GaAlAsSb in R3m by HSE06@PBE -> theoretical lowest direct band-gap energy E_dir 1.052 eV
SiGe in I-4m2 by PET-MAD-S 1.6 (machine-learned potential) -> formation energy 0.4 eV per atom
TiV in Cmmm, lattice parameters set to TiNb values by r2SCAN+D3(BJ) -> theoretical band gap 0.0 eV
CoFeNi in P3m1 by MACE-MPA-0 (machine-learned potential) -> lowest optical phonon frequency at Γ (imaginary shown as negative) 94.49 cm-1
K2TaNbO6 in Pmm2, strained +1.2% in shear between [001] and [100] by GGA-PBE (remark: doubtful: the cells may differ in a second way, such as a distortion that only some of them made, so their differences needn't come from the stated change) -> CBM effective mass 0.47 m₀
LiAlCl4, sheet by r2SCAN meta-GGA -> E_vac − E_CBM 2.6 eV
Co8GeSi7 in R3, strained +1.8% in shear between [0001] and [1-100] by GGA-PBEsol -> theoretical band gap 0.0 eV
ScB7N8 in Cm by PET-MAD-S 1.6+D3(BJ) (machine-learned potential) -> volume 9 Å³/atom